Simulation summary

orthorhombic RuTaB (space group Pmma), neutral missing B atom (v_B) (9-fold site), 36-atom cell, from the pure elements by HSE06 (remark: doubtful: it includes the strain energy of another functional's geometry) → defect formation energy 1.55 eV
tetragonal MoSi (space group P4/nmm), neutral interstitial B (B_i), 32-atom cell, Mo-rich by MACE-MPA-0 (machine-learned potential) → defect formation energy 0.62 eV
trigonal Al3GaPAs3 (space group P3m1), neutral interstitial Cu (Cu_i), 32-atom cell, from the pure elements by r2SCAN → defect formation energy 2.08 eV
Mo2Se3Te, neutral Se-on-Te antisite in a sheet, 36-atom cell, from the pure elements by r2SCAN+D3(BJ)-ATM → defect formation energy -0.77 eV
La5Co2Ge (space group Fmmm), neutral La vacancy (14-fold site), 32-atom cell, from the pure elements by r2SCAN+rVV10 → defect formation energy 0.91 eV
triclinic Si7Ge3Sn4 (space group P1), neutral missing Si atom (v_Si) (site 7 of 7), 28-atom cell, from the pure elements by r2SCAN (remark: doubtful: a label or description may not fit the structure that was computed) → defect formation energy 0.89 eV
orthorhombic IrWHf2O8 (space group Cmm2), neutral missing Hf atom (v_Hf) (site 2 of 2), 24-atom cell, from the pure elements by optPBE-vdW (remark: doubtful: it includes the strain energy of another functional's geometry) → defect formation energy 7.70 eV
tetragonal Cu4PdCa2Ge3 (space group P-4m2), neutral missing Ca atom (v_Ca), 30-atom cell, from the pure elements by r2SCAN (remark: doubtful) → defect formation energy 3.64 eV